Formula	Symmetry	Case	Method	Remark	Result
VNb2Mo5	I4/mmm, #139	-	LDA (VWN)	-	mean density of states in a window of roughly ±0.2 eV centred on E_F 0.529 states/eV per atom
SrGa2S2Se2	Cccm, #66	-	optB88-vdW	-	reciprocal of the direction-averaged inverse hole effective mass 0.769 m_0
Y2AsO2	I4/mmm, #139	-	r²SCAN	-	wavenumber of the lowest-lying optical phonon at the Brillouin zone centre (negative if imaginary) 66.40 1/cm
BaPbSO6	P312, #149	-	PET-MAD-S 1.6 (machine-learned potential)	-	volume 14.6 Å3/atom
Zn4TeSeCl4	C2/m, #12	-	PBEsol+D3(BJ)	-	mean density of states in a window of roughly ±0.4 eV centred on E_F 0.086 states/eV per atom
K3LaTb2S6	C2/m, #12	-	HSE06	-	computed bandgap energy 3.23 eV
Ta3W5N8	C2/m	-	MACE-MPA-0 (machine-learned potential)	-	bulk modulus K 443 GPa
LaCuS2	P3m1	-	PBEsol	-	static dielectric constant κ 15.5
Ca2GeO4	Pbam	-	DD-RSH-CAM	-	computed smallest valence-to-conduction band gap at the same k-point 6.336 eV
ZnInGaS4	I-4, #82	on the lattice of ZnInGaSe4	r2SCAN+D4	without LO-TO splitting	highest optical phonon frequency at Γ 317 1/cm
ZnPdNiIn	F-43m, #216	-	PBEsol	-	mean density of states in a window of roughly ±0.2 eV centred on E_F 0.463 states/eV per atom; average band velocity magnitude at E_F 7.527 10⁵ m/s; Hill shear modulus 18.25 GPa; aggregate Young's modulus Y (VRH) 52.61 GPa; c11 150.6 GPa; c12 150.2 GPa
Al3As2Sb	I-4m2, #119	-	PET-OMAD-S (machine-learned potential)	-	Hill shear modulus 32.38 GPa; aggregate Young's modulus Y (VRH) 82.43 GPa; c11 109.1 GPa; c12 26.32 GPa; c13 46.33 GPa; c33 87.72 GPa
SnSe2O6	P21/c, #14	-	HSE06	-	computed smallest valence-to-conduction band gap at the same k-point 5.255 eV
ZrCuGe2	P4/nmm, #129	-	MACE-MPA-0 (machine-learned potential)	-	wavenumber of the lowest-lying optical phonon at the Brillouin zone centre (negative if imaginary) 97.84 1/cm
ZnHgSTe	Pmm2, #25	-	SOGGA	-	ΔE_f -0.32 eV/atom
InGa3P3Sb	P3m1	-	PET-MAD-S 1.6 (machine-learned potential)	without LO-TO splitting	highest optical phonon frequency at Γ 376 1/cm